[r²SCAN+rVV10] amorphous HfO2 with 6.7 OH per nm², after replacing 0.8 OH per nm² by Br, 1.20 nm² cell (remark: one patch of a glass that a learned potential made): ⟨q_Bader⟩ before modification, surface Hf sites taking up 1 added Br = 2.74 e, mean QTAIM (Bader) atomic charge of surface Hf in the modified surface, 1 added Br attached = 2.69 e, mean d(Hf–O) of intact back bonds, pre-modification, surface Hf receiving 1 added Br = 2.186 Å, d_bb(Hf–O), mean over intact back bonds, after modification, surface Hf bonded to 1 added Br = 2.159 Å
[harmonic transition-state theory on optB88-vdW//rev-vdW-DF2] the reaction CH3NC(CH3)NCH2* → CH3NC(CH3)NCH* + H* on Co(0001) (remark: the same calculation in rev-vdW-DF2 missed its lab check on barriers): log10(k_f/s⁻¹) at 200 °C = 9.9, log10(k_f/s⁻¹) at 300 °C = 10.5, log10(k_f/s⁻¹) at 400 °C = 10.9, lg(k_rev/s⁻¹) at 300 °C, site-normalised, unit coverages = 8.4, log10 of the reaction probability per incident gas molecule at 300 °C = 0.0
[rev-vdW-DF2//r²SCAN+rVV10] amorphous Al2O3 with 7.2 OH/nm², reaction O-H* + Si(nBu)(OH)3 → O-Si(nBu)(OH)2* + H2O (Si(nBu)(OH)3 = butyltrihydroxysilane), 1.11 nm² supercell (remark: not checked against measurements; one patch of a glass that a learned potential made; the slab has a lower form): energy of the adsorbed products relative to the separated reactants = -1.32 eV, reaction energy from the separated reactants to the separated products = -0.64 eV, reaction energy for desorption of the gaseous product = 0.68 eV
[PBEsol ΔSCF on r²SCAN+rVV10 geometries] amorphous SiO2 with 4.1 OH per nm², C atom (in a molecule with no bond to the surface; bonded to 2 C and 2 Co) of intact adsorbed dicobalt hexacarbonyl tert-butylacetylene, coverage 0.69 per nm² (remark: its lab check passed, but had no case like this; one small patch, and a learned potential made the glass; the surface is metastable, as it has a lower form): binding energy E_b of the carbon 1s level with respect to the vacuum level of the surface without adsorbates (calibrated to one measured line) = 289.91 eV
[PBEsol + Boltzmann transport with a constant mean free path] Li5Tl2 in R-3m, r2SCAN structure (remark: the same calculation in r2SCAN missed its lab check): apparent carrier concentration from the magnitude of the mean Hall coefficient at 295 K = 5.81 ×10²² cm⁻³, μ_Hall/ℓ (T = 295 K, MFP ℓ in nm) = 0.856 cm²/(V s)
[scalar-relativistic ωB97M-V] isolated system of one neutral scandium atom and one neutral nickel atom, pair energy minus the sum of the isolated-atom energies, lowest state found (remark: not checked against measurements): interaction energy at a separation of 0.5 Å = 1072.3 eV, interaction energy at a separation of 0.6 Å = 547.6 eV, interaction energy at a separation of 0.7 Å = 295.6 eV, interaction energy at a separation of 0.8 Å = 169.4 eV, interaction energy at a separation of 0.9 Å = 101.1 eV, interaction energy at a separation of 1 Å = 60.80 eV
[DFT-HSE06] an adatom of O on free-standing monolayer GaTe (remark: depends on the cell's size; the defect holds the carrier little better than the perfect sheet does; the same atoms are lower as another defect; such values missed their lab check): (0/+) charge transition level above the VBM = -0.28 eV, (0/+) charge transition level below the CBM = 2.45 eV, vacuum-referenced (+1/0) charge transition level = -6.01 eV
[scalar-relativistic LDA] an isolated pair of neutral P and Br atoms, lowest electronic state found, relative to the separate atoms (remark: not checked against measurements): interaction energy at a separation of 0.5 Å = 1060.5 eV, interaction energy at a separation of 0.6 Å = 592.8 eV, interaction energy at a separation of 0.7 Å = 349.9 eV, interaction energy at a separation of 0.8 Å = 220.7 eV, interaction energy at a separation of 0.9 Å = 145.4 eV, interaction energy at a separation of 1 Å = 97.08 eV